1. melt-quenched amorphous C-H-Si (31 at.% H and 31 at.% Si, balance C, 2.325 g/cm3): r²SCAN+rVV10 (remark: a learned potential made the glass) tensile modulus 189 GPa, bond length (mean) 1.894 angstrom, energy of formation from the elements -0.00160 eV/atom, calculated pressure -2.7 GPa